GGA-PBEsol run on In2CTe (11-20) in No. 160, 5.9 Å film finished: surface energy = 0.7 J/m²
r²SCAN run on rock salt RbBr (110) in No. 225, 12.4 Å film finished: surface energy = 0.2 J/m²
MACE-MPA-0 (machine-learned potential) run on indium gallium magnesium oxide (InGaMgO4) in No. 160, (11-20) facet, 8.5 Å film finished: surface energy = 1.1 J/m²
GGA-PBEsol run on wurtzite ZnS in P63mc, (10-10) surface, 6.7 Å film (remark: doubtful: it includes the strain energy of another functional's geometry) finished: surface energy = 0.5 J/m²
EAM (force field) run on intermetallic CoNi2Al3 (10-10) in No. 164, 10.5 Å film finished: surface energy = 2.6 J/m²
PET-OMAD-S (machine-learned potential) run on HfNbCN in R3m, (11-20) surface, 4.8 Å film finished: surface energy = 3.2 J/m²
GGA-PBEsol run on SnGe3Se2Te2 (010) in No. 8, 4.1 Å film finished: surface energy = 0.3 J/m²
GGA-PBE run on magnesium zinc oxide (MgZnO2) in No. 123, (110) facet, 6.4 Å film finished: surface energy = 0.7 J/m²
GGA-PBEsol run on thortveitite-type In2Ge2O7 (110) in No. 12, 10.5 Å film finished: surface energy = 0.9 J/m²
PET-MAD-S 1.6 (machine-learned potential) run on Au4NI (100) in No. 119, 10.8 Å film finished: surface energy = 0.4 J/m²
r²SCAN run on AuPS4 in I-4, (100) surface, 6.6 Å film (remark: doubtful: it includes the strain energy of another functional's geometry) finished: surface energy = -0.2 J/m²
r²SCAN run on delafossite PdCoO2 (11-20) in No. 166, 8.4 Å film (remark: doubtful: it includes the strain energy of another functional's geometry) finished: surface energy = 1.9 J/m²
PET-OMat-S (machine-learned potential) run on B32 LiAl (110), 11.2 Å film finished: surface energy = 0.7 J/m²
SevenNet-l3i5 (machine-learned potential) run on rubidium gold sulfide (RbAuS) in No. 63, (100) facet, 9.9 Å film finished: surface energy = 0.1 J/m²
WC run on Cs4PF (100) in No. 31, 8.5 Å film finished: surface energy = 0.3 J/m²
WC run on hafnium titanium oxide (HfTiO4) in No. 12, (100) facet, 12.1 Å film (remark: doubtful: it includes the strain energy of another functional's geometry) finished: surface energy = 0.9 J/m²